Simulation summary

## AlCl3/Ag(111), clean surface, adsorbed without dissociation, 0.87/nm²
r²SCAN+rVV10 results
shortest Al-Ag bond length between adsorbate and surface: 2.79 Å
largest change in d(Al–Cl) from the free to the adsorbed molecule: 0.088 Å